compound, space group, case, experimental value, functional, remark, result
L21 Ni2MnGa, -, "+1.5% uniaxial strain along [111], other dimensions held", unstrained Ni2MnGa (Fm-3m): saturation moment per atom 1.04 μB, DFT-PBEsol, -, net magnetic moment μ 1.02 μB/atom
tetragonal SeMoO6, P4/mmm, at 7.5 GPa, -, DFT-r2SCAN, -, volume 12.1 Å^3/atom
orthorhombic Ti4Hf4CN7, Amm2, at 5 GPa, -, DFT-PBE, -, electronic density of states near the Fermi level (within about 0.4 eV) 0.326 states/eV per atom
orthorhombic TiCoIrAl, Pmmm, -, -, revPBE, without LO-TO splitting, top zone-centre optical mode 361 cm^-1
TaMoSe4, -, sheet, -, DFT-PBE, -, electronic density of states near the Fermi level (within about 0.2 eV) 0.576 states/eV per atom
rhombohedral ordered Sc0.8In0.2N, R-3m, +0.8% biaxial strain in the (0001) plane, -, DFT-PBE, -, volume 12.0 Å^3/atom
ScCu3Ga2O6, C2/m, -, -, DFT-PBEsol, -, heat of formation -1.70 eV per atom
monoclinic LiTlMn4O10, Pm, -, -, PBE+U, -, maximum spin magnetic moment on a single atom 3.800 μ_B